Computed values

At the TASK on r2SCAN geometries level, MgZnO2 (Pmc21) with Ga on 3.12% of the Zn sites (6.6×10²⁰ cm⁻³) (ordered alloy, periodic array of neutral dopants, at the undoped r2SCAN lattice, no spin-orbit coupling) (remark: the same calculation in HSE06 missed its lab check) shows a calculated bandgap shift of the undoped host with the same number of added electrons and a uniform compensating background of -0.048 eV, an increase in the optical gap ΔEg,opt (undoped host, equal electron density in jellium) of 0.652 eV, a Drude effective mass of the pure host with as many conduction electrons on a homogeneous positive background of 0.456 m0 and a bare plasma energy of the jellium-doped host at the same electron density of 1.41 eV.
At the HSE06 on r2SCAN geometries level, an In atom (bonded to 5 O; 2.66 Å from the defect) at interstitial H (charge +1; as a hydroxyl; nearest metals Zn at 2.5 Å, In at 2.6 Å, In at 2.7 Å, In at 3.1 Å and Zn at 3.1 Å) in amorphous In-Zn-O with In:Zn = 2:1 (remark: such values missed their lab check, which had only other elements; a learned potential made the glass; includes a lasting rearrangement of the glass) shows a ¹¹⁵In C_Q of 224 MHz.
At the r2SCAN ΔSCF on r2SCAN+rVV10 geometries level, a surface Co atom (bonded to 9 Co, and to O of the adsorbate; 0.1 Å above the adsorbate-free surface's top heavy atom; one of 2 alike) beside intact adsorbed butanal on pristine cobalt (0001) substrate (1.19 nm⁻² coverage) (remark: its lab check passed, but had no case like this; about the mean of a spin-split line) shows a XPS chemical shift of Co 2p3/2 from the substrate component of -0.05 eV, an initial-state contribution to the Co 2p3/2 core-level shift relative to the substrate peak of -0.11 eV and a Co 2p3/2 core-level shift from the substrate line (final-state part only) of 0.06 eV.
According to RPBE//rev-vdW-DF2, *MoO2F2 → *MoOF2 + *O on Mo(110) predosed with fluorine to 10.7 atoms nm⁻² (slab area 1.12 × 10⁻¹⁴ cm² per cell) (remark: the layer has a lower arrangement that the search missed; the layer rearranges into a higher form than its reference, and a lower one may exist; the clean surface was searched harder than the layer; only an estimate, as no saddle converged) has a transition-state destabilization relative to the clean surface, both energies referenced to the gas (positive = less stable) of 1.14 eV.